Calculated properties

crystal; system; theory; remark; result
uncovered cubic TaN(100) in a distorted form; "MoCl5 adsorbed on a full inhibitor layer of 3-hexyne (bound by hexyne → C6H9* + ½ H2; 3.2 per nm²), 1.54 nm² supercell, gas pressure 10 Pa"; transition-state theory on optB88-vdW//r2SCAN+rVV10; "not checked against measurements; each molecule is taken to wait as the bound ion; its electronic state is in doubt; the adsorbed precursor is ionized, so this holds only at about one per cell; the ideal slab's distortion is peculiar to this cell; with estimated vibrations"; log10 of the equilibrium fractional coverage by the intact molecule, ignoring reactions (400 °C) -1.1
bare Cu(110) surface; "MoO2Cl2 adsorbed on a full inhibitor layer of aniline (bound by aniline → C6H6N* + ½ H2; 3.7 per nm²), less one molecule per cell,, 1.08 nm² supercell, gas pressure 10 Pa"; transition-state theory on r2SCAN+rVV10; "not checked against measurements; with estimated vibrations"; log10 of the equilibrium fractional coverage by the intact molecule, ignoring reactions (400 °C) 0.0
non-crystalline SiO2 with 4.1 surface OH groups per square nanometer; "HfCl4 adsorbed on a full inhibitor layer of (dimethylamino)dimethyl(3,3,3-trifluoropropyl)silane (bound by SiMe2(C2H4CF3)(NMe2) + H* → SiC5H10F3* + C2H7N; 2.1 per nm²), 1.45 nm² supercell, gas pressure 10 Pa"; transition-state theory on r2SCAN+rVV10; "not checked against measurements; one patch of a glass that a learned potential made; the slab has a lower form; with estimated vibrations"; log10 of the equilibrium fractional coverage by the intact molecule, ignoring reactions (250 °C) -6.7
amorphous Si3N4 film surface with NH2 and NH site densities of 4.3 and 4.3 nm⁻², respectively; "MoCl5 adsorbed on a full inhibitor layer of butyltrihydroxysilane (bound by Si(nBu)(OH)3 + NH2* → SiC4H11O3* + NH3; 3.4 per nm²), 1.16 nm² supercell, gas pressure 10 Pa"; transition-state theory on HSE06-D3(BJ)//r2SCAN+rVV10; "not checked against measurements; its electronic state is in doubt; one patch of a glass that a learned potential made; the slab has a lower form; with estimated vibrations"; log10 of the equilibrium fractional coverage by the intact molecule, ignoring reactions (400 °C) -8.5
OH-terminated wz-CoO(0001), 5.7 bridge-bonded OH per nm², a model for cobalt's native oxide; bis(tert-butylimido)bis(dimethylamido)molybdenum adsorbed, 1.40 nm² supercell, gas pressure 10 Pa; transition-state theory on optB88-vdW//r2SCAN+rVV10; "not checked against measurements; this method nearly closes the oxide's gap"; log10 of the equilibrium fractional coverage by the intact molecule, ignoring reactions (250 °C) -2.7
amorphous Ta2O5 at 4.7 OH·nm⁻² bearing the O-Mo(PhEt)(PhEt·H)* species left when Mo(PhEt)2 reacts with O-H* and the H goes onto one ethylbenzene ring; H2 adsorbed, 1.27 nm² supercell, gas pressure 10 Pa; transition-state theory on optB88-vdW//r2SCAN+rVV10; "not checked against measurements; includes a rearrangement of the surface; one patch of a glass that a learned potential made; the precursor's own reaction is doubtful; the slab has a lower form"; log10 of the equilibrium fractional coverage by the intact molecule, ignoring reactions (250 °C) -6.3
bare Rh(111) surface; RuO4 adsorbed, 0.99 nm² supercell, gas pressure 10 Pa; transition-state theory on r2SCAN+rVV10; "a bond of the adsorbed molecule is much longer than in the gas; r2SCAN+rVV10's magnetism here may be an artefact"; log10 of the equilibrium fractional coverage by the intact molecule, ignoring reactions (250 °C) 0.0
GaN(0001) with 75% of the surface Ga atoms bearing OH and 25% bearing H2O; MoF6 adsorbed, 1.05 nm² supercell, gas pressure 10 Pa; transition-state theory on ωB97M-V//r2SCAN+rVV10; "not checked against measurements; includes a surface proton's move; the polar slab has an unscreened field; the slab has a lower form"; log10 of the equilibrium fractional coverage by the intact molecule, ignoring reactions (250 °C) -0.3
bare Ru(0001) surface; "HfCl4 adsorbed on a full inhibitor layer of octylphosphonic acid (bound by OctPO3H2 → PC8H18O3* + ½ H2; 5.7 per nm²), less one molecule per cell,, 1.57 nm² supercell, gas pressure 10 Pa"; transition-state theory on r2SCAN+rVV10; "not checked against measurements; the adsorbed precursor has a lower state, perhaps behind a barrier; the reference layer relaxed to a lower form; with estimated vibrations"; log10 of the equilibrium fractional coverage by the intact molecule, ignoring reactions (250 °C) -7.4
TiN(100) (clean surface); "WOCl4 adsorbed on a full inhibitor layer of aniline (bound by aniline → C6H6N* + ½ H2; 4.5 per nm²), less one molecule per cell,, 1.78 nm² supercell, gas pressure 10 Pa"; transition-state theory on rev-vdW-DF2//r2SCAN+rVV10; "not checked against measurements; with estimated vibrations"; log10 of the equilibrium fractional coverage by the intact molecule, ignoring reactions (400 °C) 0.0
uncovered t-W2N(001), β-Mo2N prototype; bis(ethylcyclopentadienyl)ruthenium adsorbed, 1.46 nm² supercell, gas pressure 10 Pa; transition-state theory on rev-vdW-DF2//r2SCAN+rVV10; "not checked against measurements; crowded by its periodic images; its electronic state is in doubt; the adsorbed molecule has a nearly broken bond; the slab has a lower form"; log10 of the equilibrium fractional coverage by the intact molecule, ignoring reactions (250 °C) 0.0
bare W(110) surface; "bis(tert-butylimido)bis(dimethylamido)molybdenum adsorbed on a full inhibitor layer of aniline (bound by aniline → C6H6N* + ½ H2; 2.7 per nm²), 1.48 nm² supercell, gas pressure 10 Pa"; transition-state theory on optB88-vdW//r2SCAN+rVV10; "not checked against measurements; with estimated vibrations"; log10 of the equilibrium fractional coverage by the intact molecule, ignoring reactions (250 °C) -4.4
rutile SnO2(110) with 4.7 nm⁻² terminal OH and 4.7 nm⁻² bridging OH; Mo(CO)6 adsorbed, 1.29 nm² supercell, gas pressure 10 Pa; transition-state theory on rev-vdW-DF2//r2SCAN+rVV10; "not checked against measurements; sensitive to the slab's thickness"; log10 of the equilibrium fractional coverage by the intact molecule, ignoring reactions (250 °C) -10.4
non-crystalline Al2O3 with 7.2 surface OH groups per square nanometer; "MoO2Cl2 adsorbed on a full inhibitor layer of (dimethylamino)dimethyl(3,3,3-trifluoropropyl)silane (bound by SiMe2(C2H4CF3)(NMe2) + H* → SiC5H10F3* + C2H7N; 1.8 per nm²), less one molecule per cell,, 1.11 nm² supercell, gas pressure 10 Pa"; transition-state theory on optB88-vdW//r2SCAN+rVV10; "not checked against measurements; one patch of a glass that a learned potential made; the slab has a lower form; with estimated vibrations"; log10 of the equilibrium fractional coverage by the intact molecule, ignoring reactions (400 °C) -2.2
bare Co(0001) surface; "bis(cyclopentadienyl)cobalt adsorbed on a full inhibitor layer of butanethiol (bound by BuSH → C4H9S* + ½ H2; 6.1 per nm²), less one molecule per cell,, 1.47 nm² supercell, gas pressure 10 Pa"; transition-state theory on rev-vdW-DF2//r2SCAN+rVV10; "not checked against measurements; its electronic state is in doubt; with estimated vibrations"; log10 of the equilibrium fractional coverage by the intact molecule, ignoring reactions (250 °C) -9.1
Cu2O(100) with 5.6 bridging OH per nm² (a model of copper's native oxide), carrying the product of CoCp(CO)2 → C7H4CoO2* + H* (by C-H scission); H2 adsorbed, 1.43 nm² supercell, gas pressure 10 Pa; transition-state theory on rev-vdW-DF2//r2SCAN+rVV10; "not checked against measurements; the precursor's own reaction is doubtful"; log10 of the equilibrium fractional coverage by the intact molecule, ignoring reactions (250 °C) -7.9